compound & space group & system & functional & remark & result \\
\hline
initially bare amorphous HfO2, then with 0.8 HCl per nm² added & - & recoil ejection of HfCl from the surface, kick along the outward normal to the group HfCl as a whole, which has 5 Hf-O bonds to the surface and whose Hf lies 2.21 Å below the highest atom, 1.19 nm² cell at 0 K & r2SCAN & a learned potential made the glass & mean length of its Hf-O bonds to the surface (before the kick) 2.13 Å; Hf-Cl bond length within the group (before the kick) 2.38 Å; total Bader charge of the group (before the kick) 1.92 e; Bader charge of the kicked Hf (before the kick) 2.59 e; mean Bader charge of the O bonded to it (before the kick) -1.31 e \\
cubic Au & Fm-3m & vacancy-mediated migration of Ag, on Au's site, paired with a vacancy of Au & RPBE on r2SCAN geometries & not checked against measurements & migration barrier (in all three dimensions) 0.50 eV; top of the highest hop in which the guest moves (above the lowest guest-vacancy pair) 0.50 eV; solute-vacancy binding energy (positive if they attract) 0.00 eV \\
Si–O scission in Si(OH)3-OH by HF(aq) & - & 4 further explicit waters, etchant at 1 mol/L, associative path & ωB97M-V/C-PCM//B3LYP-D4 & this method missed its lab check & Gibbs energy barrier at 25 °C (largest rise from the reactants or any minimum reached first) 68.0 kJ/mol; log10 of the Eyring rate per bond in s⁻¹ (25 °C, 1 mol/L of etchant) 0.9 \\
amorphous In-Ga-Zn oxide (In:Ga:Zn = 5:1:6) & - & O atom (neighbours In at 2.11 Å (which has 5 O), In at 2.17 Å (5 O), In at 2.20 Å (5 O)), defect-free, quenched sample 6, 1 eV broadening, energy scale calibrated to ZnO's measured peak & r2SCAN with half a core hole & not checked against measurements; a learned potential made the glass & peak cross-section of the O K-edge absorption (1st of 4 peaks) 1.07 Mb; peak cross-section of the O K-edge absorption (2nd of 4 peaks) 0.92 Mb; peak cross-section of the O K-edge absorption (3rd of 4 peaks) 0.51 Mb; peak cross-section of the O K-edge absorption (4th of 4 peaks) 0.47 Mb \\
the gas-phase reaction Pt(CH3)3Cp → Pt(CH3)2Cp + CH3 & - & - & a collision-limit estimate on CCSD(T)//PBE0-D3(BJ) with Lindemann falloff & not checked against measurements & log10 of an upper bound on the rate constant in s⁻¹ (300 °C, in 100 Pa of N2) -1.7 \\
a shorted capacitor of wurtzite AlN (0001) between Al(111) electrodes & - & 8 cation planes thick, fcc Al strained to fit the film, abrupt single-domain model, polarized from bottom to top, with one N vacancy in the layer of cation plane 5 from the bottom, one per 58 Å², neutral cell, planes counted from the interface that the polarization points away from & r2SCAN+rVV10 & not checked against measurements; an electrode reconstructed & out-of-plane polar cation-anion offset in cation plane 1 0.54 Å; out-of-plane polar cation-anion offset in cation plane 2 0.55 Å; out-of-plane polar cation-anion offset in cation plane 3 0.55 Å; out-of-plane polar cation-anion offset in cation plane 4 0.55 Å; out-of-plane polar cation-anion offset in cation plane 5 0.61 Å; out-of-plane polar cation-anion offset in cation plane 6 0.63 Å \\
the aqueous cleavage of the Si-N bond of SiF3-N(CH3)SiH3 (a cluster model of SiCN) by OH⁻ & - & 3 further explicit waters, etchant at 1 mol/L, associative path & PBE0-D3(BJ)/SMD//B3LYP-D4 & this method missed its lab check & Gibbs energy of the product complex relative to the separated reactants (25 °C) -91.2 kJ/mol \\
N dangling bond + F, backed by two Si, near the interface of Si3N4 on polar Al0.25Ga0.75N faces & - & 1.8 Å into the amorphous Si3N4 from interface 2, the N face, (000-1), of Al0.25Ga0.75N against Si3N4 & TASK & one site in one model; one charge is only metastable; a lower structure may be missing; the passivant doesn't stay bonded at the defect; the defect moves or rebonds away from this site; a nearby site is lower; a lower state of another sort isn't counted; the same calculation in HSE06 missed its lab check & transition level above valence band of Al0.25Ga0.75N (-1/-2) -1.36 eV \\
(001)Si/Si2N2O structure & - & Si atom (bonded to 1 O at 1.60 Å, 2 N at 1.72 to 1.76 Å and 1 Si at 2.59 Å; 1.4 Å from the defect's centre; 1.6 Å into the amorphous Si2N2O from the interface) at an O vacancy (charge 0; 2.8 Å into the amorphous Si2N2O from the interface) in a stack & HSE06 ΔSCF & atoms' shifts narrowly missed their lab check; one small model of the interface; the frozen core made Si's shifts 12% too large in test molecules; includes this model's interface dipole & core-level Si 2p binding-energy shift (relative to the mean line inside the Si without the defect) 2.43 eV \\
zinc-blende GaSb & F-43m & Be on Ga's site next to Te on Sb's site, charge 0, C3v symmetry, atom: the defect's Be, with 3 Sb and 1 Te as neighbours & r2SCAN & - & on-site force constant (stiffest axis, with all other atoms held) 6.30 eV/Å²; on-site force constant (middle axis, with all other atoms held) 6.28 eV/Å²; on-site force constant (softest axis, with all other atoms held) 4.15 eV/Å² \\
bare Si(100)-p(2×2) with asymmetric dimers & - & reaction GaEt3 → GaEt2* + Et* (dissociative adsorption), 1.18 nm² cell & r2SCAN+rVV10 & - & change in the cell's outward dipole (with the products adsorbed, from the surface before the step) 0.46 e Å \\
cubic TiC & Fm-3m & Cd_i diffusion & RPBE on r2SCAN geometries & not checked against measurements & migration barrier (in all three dimensions) 4.37 eV; solution energy at the highest saddle (against bulk Cd) 12.48 eV; energy of the true interstitial above the lowest form, where it takes a host atom's site 3.59 eV; migration barrier as a true interstitial, never resting on a host atom's site 0.98 eV \\
rhombohedral LaAlO3 & R-3c & Ge interstitial defect, in the lowest form on its migration path & PBEsol & rough, as the host's stress is far from linear; a rival form or path lies close; not checked against measurements & lowest principal value of the elastic dipole (positive if it expands the crystal) (charge +4, Fermi level at the valence band top) 19.1 eV; middle principal value of the elastic dipole (positive if it expands the crystal) (charge +4, Fermi level at the valence band top) 22.3 eV; highest principal value of the elastic dipole (positive if it expands the crystal) (charge +4, Fermi level at the valence band top) 41.3 eV \\
zinc-blende ZnS & F-43m & Ag on the Zn site, net spin 1 μB at charge 0 and 0 μB at charge -1 & HISS & such values missed their lab check & relaxation energy (charge 0, from the geometry of charge -1) 0.27 eV; Huang Rhys factor (charge 0, from the geometry of charge -1) 11; effective phonon energy (charge 0, along the 0/-1 configuration coordinate) 21 meV; relaxation energy (charge -1, from the geometry of charge 0) 0.31 eV; Huang Rhys factor (charge -1, from the geometry of charge 0) 12; effective phonon energy (charge -1, along the 0/-1 configuration coordinate) 23 meV \\
(CH3)2NNH2(a) → N(CH3)2(a) + NH2(a) on chlorine-precovered iridium (111) at 7.8 Cl nm⁻² & - & 1.03 nm² cell & RPBE//rev-vdW-DF2 & the barrier may be too high, as the path starts above the reactants' lowest state; the saddle has no imaginary mode on a rigid slab; the layer rearranges into a higher form than its reference, and a lower one may exist; the search may have missed a lower arrangement of the layer; any barrier to entering the layer is left out & energy of the transition state relative to the gas-phase reactant 2.23 eV \\
the aqueous reaction HF + Sn(OH)3(OSiF3) → SiF4 + Sn(OH)4 & - & undissociated molecules at 1 mol/L in pure water, no explicit solvent & PBE0-D3(BJ)/SMD//B3LYP-D4 & checked against only a few measurements; the continuum hydrates HF too weakly & Gibbs energy of reaction at 25 °C -10.0 kJ/mol \\
W substituted for Cu at the (211) twin boundary of θ-phase CuAl2 & - & one solute atom per 0.74 nm² & PBEsol & not checked against measurements; may depend strongly on the coverage & Rice-Wang change in the work of separation per solute atom (negative if embrittling) (solute left where the cleavage finds it) 0.21 eV \\
adsorbed Pd2 cluster on an α-cristobalite SiO2(101) slab with areal densities of 2.4 nm⁻² for OSi(CH3)3 and 2.4 nm⁻² for OH & - & lowest form found, unreacted with the surface & r2SCAN+rVV10 & this method missed its lab check; may include a change of the surface itself; an atom lies within the surface; rests on an intact structure that is metastable against reacting with the surface; this method wrongly makes the bulk metal magnetic & energy per atom relative to the bulk metal 2.42 eV \\
pristine Cu(111) & - & N atom (bonded to 2 C and Zr, and to Cu of the surface; one of 2 alike) of intact adsorbed Zr(NEtMe)4, coverage 0.67 per nm² & PBEsol ΔSCF on r2SCAN+rVV10 geometries & not checked against measurements & core-level N 1s binding-energy shift (relative to N bonded to 2 C and Zr in gaseous Zr(NEtMe)4, after adding the adsorbate-free surface's work function) 0.28 eV \\
tetragonal rutile SnO2 & - & Al on the Sn site complexed with Nb on the Sn site, charge +1, spin 1/2, about Cs symmetry, nucleus: Al with 6 O at 1.90 to 2.17 Å, part of the defect, 2.03 Å from the atom with the most spin & DD-PBE0 on HSE06 geometries & - & quadrupole coupling eQVzz/h of ²⁷Al 5.71 MHz; net spin on the atom (in its Voronoi cell) -0.008 electrons \\
Ga2O3 with an amorphous structure & - & Ga atom (bonded to 4 O; 2.39 Å from the defect) at interstitial H (charge +1; as a hydroxyl; nearest metals Ga at 2.4 Å, Ga at 2.5 Å, Ga at 2.5 Å, Ga at 2.6 Å and Ga at 3.0 Å) & r2SCAN & not checked against measurements; a learned potential made the glass; without the cell's charged background, about 0.2 eV higher per unit of positive charge; with the core hole its sign may differ & initial-state Ga 1s binding-energy shift (relative to its element's mean in the defect-free film) 0.23 eV; initial-state Ga 1s binding-energy shift (relative to the same atom without the defect) 0.28 eV \\
cubic MgO & Fm-3m & C on the O site, net spin 0 μB at charge +6 and 1 μB at charge +5 & DD-r2SCAN & it has rearranged away from the named sites; one charge is never the lowest (negative U); an unsure charge correction; such barriers missed their lab check, and real ones can be far lower & classical capture barrier from the configuration-coordinate curves (hole capture at charge +5) 0.25 eV; Marcus capture barrier (hole capture at charge +5) 0.20 eV \\
gas-phase protolysis Mo((CH3)3CN)2(N(CH3)2)2 + CH3CH(CH3)OH → Mo(CH3CH(CH3)O)((CH3)3CN)2(N(CH3)2) + HN(CH3)2 & - & - & transition-state theory with Eckart tunneling on r2SCAN-D4//ωB97X-D3(BJ) & the same calculation in ωB97M-V missed its lab check on rates & log10 of the rate constant in cm³ molecule⁻¹ s⁻¹ (100 °C, high-pressure limit) -18.0; log10 of the rate constant in cm³ molecule⁻¹ s⁻¹ (200 °C, high-pressure limit) -17.9; log10 of the rate constant in cm³ molecule⁻¹ s⁻¹ (300 °C, high-pressure limit) -17.8; log10 of the rate constant in cm³ molecule⁻¹ s⁻¹ (400 °C, high-pressure limit) -17.7 \\
interstitial O near the interface of amorphous La2O3 on amorphous SiO2 & - & 3.2 Å into the amorphous La2O3 from interface 1, bonded to 4 La + 1 O at charge +2, bonded to 4 La at charge -2, Fermi level at the VBM of amorphous La2O3, against O2 molecules & HSE06 & one site in one model; includes a wider rearrangement of the stack; the defect moves or rebonds away from this site; not converged with the cell's size; its depth differs with its charge; not checked against measurements & formation energy (charge -2) 3.02 eV \\